Simulation summary

polar o-phase (Pca21) HfO2 (111) film with 5 layers of metal ions and vacuum on both sides, polar axis along c, 3 H2O adsorbed on each surface and 1 H⁺ transferred from the positive to the negative surface per 45 Å² cell by PBEsol on r2SCAN+rVV10 geometries (remark: not checked against measurements; sensitive to the arrangement of H) → vacuum level at the polarization's positive face minus that at its negative face 0.87 eV